1. Si3S4 [P6222]: r²SCAN+rVV10 volumetric mass density 1.37 g/cm³, formation energy ΔEcp relative to the most competing phases 131 meV per atom, cohesive energy (E_coh) 4.34 eV/atom
2. cobalt monoboride (CoB) [I41/amd]: DFT-r2SCAN volumetric mass density 7.55 g/cm³, cohesive energy (E_coh) 5.71 eV/atom, DOS at EF 0.379 per eV per atom [experiment: CoB (Pnma): density = 7.25 g/cm³ (291 K)]
3. TaPt2B [P21/m]: DFT-r2SCAN volumetric mass density 18.08 g/cm³, formation energy ΔEcp relative to the most competing phases 76 meV per atom, cohesive energy (E_coh) 7.02 eV/atom, DOS at EF 0.42 per eV per atom
4. Zr2MoN3 [Cmcm]: DFT-r2SCAN volumetric mass density 7.84 g/cm³, cohesive energy (E_coh) 6.61 eV/atom, DOS at EF 0.112 per eV per atom
5. CsNa2YBi2 [Pbcm]: DFT-r2SCAN volumetric mass density 4.88 g/cm³, formation energy ΔEcp relative to the most competing phases 25 meV per atom, cohesive energy (E_coh) 2.64 eV/atom
6. Al2HfTe5 [C2/m]: r²SCAN+rVV10 volumetric mass density 5.61 g/cm³, formation energy ΔEcp relative to the most competing phases 23 meV per atom, cohesive energy (E_coh) 4.01 eV/atom, DOS at EF 0.10 per eV per atom
7. U2Nb [P63/mmc], no spin: DFT-r2SCAN volumetric mass density 16.22 g/cm³, cohesive energy (E_coh) 5.83 eV/atom, DOS at EF 1.235 per eV per atom
8. YInW2N6 [Pbca]: DFT-r2SCAN volumetric mass density 7.56 g/cm³, formation energy ΔEcp relative to the most competing phases 45 meV per atom, cohesive energy (E_coh) 5.85 eV/atom
9. NbMoMn3P5 [P-6m2]: r²SCAN+rVV10 volumetric mass density 5.99 g/cm³, formation energy ΔEcp relative to the most competing phases 19 meV per atom, cohesive energy (E_coh) 4.80 eV/atom, DOS at EF 0.44 per eV per atom
10. TiCrB2 [Pmc21]: DFT-r2SCAN volumetric mass density 5.44 g/cm³, formation energy ΔEcp relative to the most competing phases 124 meV per atom, cohesive energy (E_coh) 5.85 eV/atom, DOS at EF 0.20 per eV per atom
11. FeSiO4 [Cmcm]: r²SCAN+U volumetric mass density 3.91 g/cm³, formation energy ΔEcp relative to the most competing phases 249 meV per atom, DOS at EF 0.09 per eV per atom
12. SrCrSnAs2 [C2/m]: DFT-r2SCAN volumetric mass density 5.25 g/cm³, formation energy ΔEcp relative to the most competing phases 109 meV per atom, cohesive energy (E_coh) 3.44 eV/atom, DOS at EF 0.38 per eV per atom
13. ZrNbMoS5 [P1]: r²SCAN+rVV10 volumetric mass density 4.88 g/cm³, formation energy ΔEcp relative to the most competing phases 35 meV per atom, cohesive energy (E_coh) 5.63 eV/atom, DOS at EF 0.06 per eV per atom
14. Bi2IrO5 [C2/c]: DFT-r2SCAN volumetric mass density 10.61 g/cm³, formation energy ΔEcp relative to the most competing phases 42 meV per atom, cohesive energy (E_coh) 4.36 eV/atom
15. MoCuSi2 [C2/m]: DFT-r2SCAN volumetric mass density 6.95 g/cm³, formation energy ΔEcp relative to the most competing phases 21 meV per atom, cohesive energy (E_coh) 5.05 eV/atom, DOS at EF 0.14 per eV per atom
16. TaGa2Ge2 [Pmma]: DFT-r2SCAN volumetric mass density 8.70 g/cm³, formation energy ΔEcp relative to the most competing phases 74 meV per atom, cohesive energy (E_coh) 4.36 eV/atom, DOS at EF 0.20 per eV per atom